First-principles data

reaction Ru(PhEt)(chd)(g) → Ru(s) + PhEt(g) + chd(g), PhEt: ethylbenzene, chd: 1,3-cyclohexadiene by rev-vdW-DF2 (remark: this method missed its lab check, putting depositions too far uphill) => E_elec(products) − E_elec(reactants) -0.80 eV, reaction free energy ΔG(T = 200 °C, pi = 1 bar for each gas) -1.74 eV, reaction free energy ΔG(T = 300 °C, pi = 1 bar for each gas) -1.93 eV, reaction free energy ΔG(T = 400 °C, pi = 1 bar for each gas) -2.11 eV